Mo3WS8, sheet; PBEsol (remark: doubtful: the cell and its end members may not have kept one structure); enthalpy of mixing from the two-dimensional end members MoS2 and WS2 of the same structure type -1.564 meV per atom